Simulation summary

At the r2SCAN level, the cesium silver bromide Cs2AgBr7 in I4/mmm (remark: doubtful) shows a harmonic mean of the directional hole effective masses of 0.473 m₀.

According to r2SCAN, Pb5ZnSeTe5 in P3m1 has a harmonic mean of the directional hole effective masses of 1.286 m₀.

At the AM05 level, the strontium aluminum niobium oxide Sr2AlNbO6 in Fm-3m ((001) plane strained biaxially by -3%) (remark: doubtful) shows a harmonic mean of the directional hole effective masses of 1.141 m₀.

According to PBEsol, the barium zirconium hafnium oxide BaZrHf2O7 in C2 (using the BaZrTi2O7 cell parameters) (remark: doubtful) has a harmonic mean of the directional hole effective masses of 2.211 m₀.

According to LDA, C14H8O2 in P2_1/c has a harmonic mean of the directional hole effective masses of 4.119 m₀.

According to LDA, wurtzite CuH has a harmonic mean of the directional hole effective masses of 0.440 m₀.

According to rev-vdW-DF2, SnTeS4 in P-1 ((100) plane strained biaxially by +0.5%) has a harmonic mean of the directional hole effective masses of 0.958 m₀, an energy relative to the unstrained structure of 0.183 meV/atom and an average in-plane stress (tensile positive) of 0.331 GPa.

According to MVS, the potassium rubidium silver oxide KRb2Ag3O6 in C2/m (ordered C2/m structure with 67% unlike-atom pairs) has a harmonic mean of the directional hole effective masses of 1.705 m₀.